Calculated properties

Ta7Cr (I4/mmm)
functional: optB86b-vdW
atomic volume: 17 Å³ per atom

Pb3Hg3SeTe5 (Cm)
functional: GGA-PBEsol
atomic volume: 34 Å³ per atom

NpBr4 (neptunium tetrabromide) (I4_1/amd)
functional: GGA-PBEsol
atomic volume: 30 Å³ per atom

ZrNiGe (Pnma), uniaxial strain ε = +1% along [010]
functional: MACE-MPA-0 (machine-learned potential)
atomic volume: 16 Å³ per atom

Mn2S3 (manganese(III) sulfide) (R-3c)
functional: MACE-MPA-0 (machine-learned potential)
atomic volume: 16 Å³ per atom

ZrTiSnS6 (R3), biaxial ε∥ = -1%, (0001) plane
functional: HSE06+D3
atomic volume: 22 Å³ per atom

InGa3As3Bi (R3m)
functional: MACE-MPA-0 (machine-learned potential)
atomic volume: 27 Å³ per atom

InGa4P2As3 (Imm2), -1.5% biaxial strain in the (001) plane
functional: GGA-PBEsol
atomic volume: 22 Å³ per atom

La3Fe2O3P2 (I4/mmm)
functional: r²SCAN
atomic volume: 15 Å³ per atom

ZrHf4Co (P4/mmm), uniaxial strain ε = +2.4% along [001]
functional: SevenNet-l3i5 (machine-learned potential)
atomic volume: 20 Å³ per atom

Nb3W3Mo2 (Cmm2)
functional: r²SCAN
atomic volume: 17 Å³ per atom

SbNO (I212121), -1.5% uniaxial strain along [001]
functional: GGA-PBEsol
atomic volume: 20 Å³ per atom